At the r2SCAN level, a neutral Hf vacancy (site 2 of 3) in Hf6C5 (R-3m) (33-atom cell, C-rich) shows a formation energy of 1.62 eV.
At the LDA level, a v_As^{0} center in CsH6AsC2Se2 (C2/c) (48-atom cell, μi = μi(pure element)) (remark: doubtful: it includes the strain energy of another functional's geometry) shows a formation energy of 1.78 eV.
At the PBEsol level, a neutral Sr-on-Ba antisite in Ba6Sr2Pd (Fm-3m) (36-atom cell, from the pure elements) shows a formation energy of -0.04 eV.
At the r2SCAN level, a neutral Ti vacancy (site 2 of 2) in ZrTi3O8 (P-4m2) (48-atom cell, from the pure elements) shows a formation energy of 16.78 eV.
According to BEEF-vdW, a neutral As vacancy (site 2 of 2) in Nb2AsP (C2) (36-atom cell, from the pure elements) (remark: doubtful: it includes the strain energy of another functional's geometry) has a formation energy of 3.39 eV.
At the r2SCAN level, a Ta_Rh^{0} center in Ta3Rh (Pm-3n) (Rh-rich environment, 32 atoms per supercell) shows a formation energy of 1.90 eV.
At the r2SCAN-L level, a neutral Al vacancy in Sr2HfAlO6 (Fm-3m) (40-atom cell, from the pure elements) (remark: doubtful: it includes the strain energy of another functional's geometry) shows a formation energy of 13.73 eV.
According to r2SCAN, a v_Mn^{0} center in MnZrO3 (R3c) (40-atom cell, μi = μi(pure element)) (remark: doubtful: two programs disagree under PBEsol) has a formation energy of 2.57 eV.